Calculated properties

crystal	space group	case	functional	remark	result
pristine (101) face of TiO2 in the anatase structure	-	ordered monolayer of the sulfonic acid C4H10O3S (R-SO3H → RSO3* + H*, R = butyl, H* on a surface anion)	optB88-vdW on rev-vdW-DF2 geometries	this kind of calculation missed its lab check	packing density with the lowest energy per molecule (out of 2.58, 3.45 and 5.17) 2.58 molecules/nm²
bare NiSi(010), in the setting Pnma, whose b is the shortest axis	-	O atom (bonded to H and C, and to Si of the surface) of intact adsorbed iPrOH, coverage 0.89 per nm²	RPBE ΔSCF on r²SCAN+rVV10 geometries	not checked against measurements; the thin slab distorts; the surface is metastable, as it has a lower form	core-level O 1s binding-energy shift (relative to O bonded to H and C in gaseous iPrOH, after adding the adsorbate-free surface's work function) -0.14 eV
tetragonal LaPt2B2C	I4/mmm	r2SCAN structure	r²SCAN + SOC + Boltzmann transport with a constant mean free path	the same calculation in r2SCAN missed its lab check	ordinary weak-field Hall coefficient at 295 K (negative if electron-like) (field along a) -0.348 ×10⁻¹⁰ m³/C; ordinary weak-field Hall coefficient at 295 K (negative if electron-like) (field along c) -2.31 ×10⁻¹⁰ m³/C; ordinary weak-field Hall coefficient at 295 K (negative if electron-like) (averaged over directions) -1.00 ×10⁻¹⁰ m³/C
interstitial H in amorphous In-Ga-Zn oxide (In:Ga:Zn = 10:1:1)	-	charge -1, with H bonded to In at 1.84 Å, In at 1.90 Å, and 2.52 Å from the nearest O	r²SCAN	a learned potential made the glass; this method's wavenumbers just missed their lab check	highest harmonic wavenumber of H 1698 cm-1; Bader charge of H -0.45 e
reduced-density amorphous InGaZnO4 (ρ = 5.24 g cm⁻³)	-	O atom (bonded to 3 In and 1 Zn; 3.48 Å from the defect) at interstitial H (charge -1; as a hydroxyl; nearest metals Zn at 2.4 Å, Ga at 2.6 Å, In at 2.6 Å, In at 2.7 Å and Ga at 2.9 Å)	LAK on r²SCAN geometries	such values missed their lab check; a learned potential made the glass; metals trap two of the electrons, and in HSE06 such forms are almost never as stable as charge +1	quadrupole coupling C_Q of ¹⁷O 3.47 MHz
gas-phase reaction BiH2(tBu) → BiH + isobutane	-	-	CCSD(T)//PBE0-D3(BJ)	not checked against measurements; the products need a change of spin	activation enthalpy at 298 K (one step) 143.3 kJ/mol
alpha-GaN	-	vacancy–magnesium defect pair (VN–MgGa), charge +1, spin 1/2, about Cs symmetry, nucleus: Ga with 4 N at 1.93 to 2.00 Å, 6.25 Å from the atom with the most spin	PBEsol on HSE06 geometries	this charge is never the stable one	quadrupole coupling eQVzz/h of ⁶⁹Ga 14.6 MHz; net spin on the atom (in its Voronoi cell) 0.004 electrons
gaseous CH3CHC(O)OH	-	-	ωB97M-V//ωB97X-D3(BJ)	not checked against measurements	adiabatic ionization energy 8.45 eV
clean TiN (100) facet	-	C6H6 adsorbed, 1.16 nm² cell, gas at 10 Pa	transition-state theory on optB88-vdW//r²SCAN+rVV10	not checked against measurements	log10 of the equilibrium fractional coverage by the intact molecule, ignoring reactions (250 °C) -4.4
Pt2Al	Pnma	-	optB88-vdW//rev-vdW-DF2	not checked against measurements	harmonic free energy of formation at 200 °C -0.862 eV/atom; harmonic free energy of formation at 300 °C -0.860 eV/atom; harmonic free energy of formation at 400 °C -0.859 eV/atom
SiBCN glass (H atomic fraction 8%, model stoichiometry Si28B24N54C8H10)	-	reaction Si-N + H2 → Si-H + H-N of one molecule with one Si-N bond, at one 1.74 Å bond picked as typical, with the attacked Si bonded to 4 N, and the leaving N to 1 B and 2 Si at angles of 116° and 121° to the bond	rev-vdW-DF2 on r²SCAN+rVV10 geometries	barely checked against measurements; the glass is a bond-switching model; other bonds change too; this glass's gap and easiest reactions may be those of defects; probably about 0.2 eV too low, to judge by coupled cluster on molecules; the attacked bond doesn't fully break	transition-state energy (relative to the free gas and the empty glass) 2.12 eV; activation barrier (from the molecule's lowest state beside the bond) 1.68 eV
rutile SnO2	P4_2/mnm	nitrogen at an interstitial site (N_i)	DD-RSH-CAM	a lower state may be missing; a further charge may be stable; this method missed its lab check	highest stable charge 3 e; lowest stable charge 0.00 e
holes self-trapped as a peroxide in the +2 charge state in amorphous gallium zinc oxide (Ga:Zn atomic ratio 1:1)	-	on atoms within a few Å of an O site at the top of the valence band, originally bonded to Zn at 1.89 Å, Zn at 1.90 Å, Zn at 1.91 Å	HSE06	a learned potential made the glass; not checked against measurements, and a related check on crystals missed; one site in one model	transition level below conduction band (+2/0) 2.42 eV; transition level above valence band (+2/0) 0.43 eV
H-terminated Si(100)-(2×1) (one H per dimer atom)	-	surface Si atom (bonded to 3 Si, and to Al of the adsorbate; 0.1 Å above the adsorbate-free surface's top heavy atom) beside the adsorbed product of the step Si-H* + AlEt3 → Si-AlEt2* + C2H6, coverage 0.85 per nm²	r²SCAN+rVV10	the product may have lower forms	shortest bond length Si-Si 2.36 Å; longest bond length Si-Si 2.42 Å; bond length Si-Al (to the adsorbate) 2.46 Å
zinc-blende InP	F-43m	phosphorus-site nitrogen (NP)	DD-RSH-CAM	-	distance from the N atom to its nearest neighbour, In (charge 0) 2.25 Å; displacement of the N atom from the lattice site (charge 0) 0.00 Å
amorphous SiO2 film surface with an areal OH density of 4.1/nm²	-	RuO4 adsorbed, 1.45 nm² cell	ωB97M-V//r²SCAN+rVV10	not checked against measurements; one patch of a glass that a learned potential made; the slab has a lower form	molecular adsorption energy (negative if bound) -0.62 eV
bare Mo(110)	-	reaction [C6H17N2Si]* + Mo(cht)(CO)3 → [C6H17N2Si]Mo(cht)(CO)2* + CO (Mo(cht)(CO)3 = tricarbonyl(cycloheptatriene)molybdenum) at a full inhibitor layer of bis(dimethylamino)dimethylsilane (bound by SiMe2(NMe2)2 → SiC6H17N2* + ½ H2; 2.0 per nm²), 1.54 nm² cell	r²SCAN+rVV10	an unconfirmed saddle	reacting Mo-N distance at the transition state 2.59 Å; reacting Mo-C distance at the transition state 2.57 Å
h-GaN (layers fixed flat) with 16.7% Sc on the cation sublattice in fully substituted c-axis columns	-	stress-free, Ga40Sc8N48 cell	r²SCAN	-	lattice constant a 3.382 Å; lattice constant c 4.623 Å
the reaction Rh(cod)* + O* → Rh(cyclo[CCH2CH2CHCHCH2CH2CH])* + OH* on Rh(211)	-	cod: 1,5-cyclooctadiene	optB88-vdW//rev-vdW-DF2	the same calculation in rev-vdW-DF2 missed its lab check	activation barrier from the separately adsorbed reactants 1.30 eV
Pt(111)/w-Ga0.67Sc0.33N(0001)/Pt(111) capacitor in short circuit	-	8 cation planes thick, ordered alloy with zigzag chains of the rarer cation, fcc Pt strained to fit the film, abrupt single-domain model	PBEsol on r²SCAN+rVV10 geometries	the same calculation in r2SCAN+rVV10 missed its lab check; includes any change in the interface's bonding	change in the electron barrier on polarization switching (pointing away from the electrode minus toward it) -0.26 eV
bare copper(111)	-	reaction HfCp(NMe2)3 → C11H22HfN3* + H* (by C-H scission; HfCp(NMe2)3 = (cyclopentadienyl)tris(dimethylamido)hafnium) at a full inhibitor layer of hexafluoroacetylacetone (enol) (bound by Hhfac → C5HO2F6* + ½ H2; 2.7 per nm²), less one molecule per cell,, 1.48 nm² cell	r²SCAN+rVV10	not checked against measurements; an unconfirmed saddle; the inhibitors move aside, over an unknown barrier	transition-state energy (relative to the separated reactants) -0.64 eV; activation barrier (from the adsorbed state) 0.60 eV; shift of the transition-state energy by the inhibitor (inhibited less uninhibited surface, each at its best site) 0.00 eV
isolated Co adatom on Co(0001) with in-surface Sn at a concentration of 1/4 ML	-	-	RPBE	the added element's arrangement is assumed	distance to the nearest Co atom (at the easiest hop's saddle) 2.15 Å; height above the clean surface's outermost atom (at the easiest hop's saddle) 1.05 Å; Bader charge (at the easiest hop's saddle) 0.07 e; magnitude of its Hirshfeld spin moment (at the easiest hop's saddle) 1.82 μB
gas-phase reaction Hf(vinyl)4 → HfH(vinyl)3 + C2H2	-	-	transition-state theory on ωB97M-V	not checked against measurements; the saddle lies below the separated products	log10 of the high-pressure rate constant in s⁻¹ (200 °C) -6.2; log10 of the high-pressure rate constant in s⁻¹ (300 °C) -2.8; log10 of the high-pressure rate constant in s⁻¹ (400 °C) -0.4
w-AlN:(Be,O) with Be substituting 2.08% of cations and O substituting 2.08% of anions	-	stress-free, one quasi-random Al47BeN47O cell	r²SCAN+rVV10	-	effective coordination number of O 3.0; mean bond length of O 1.853 Å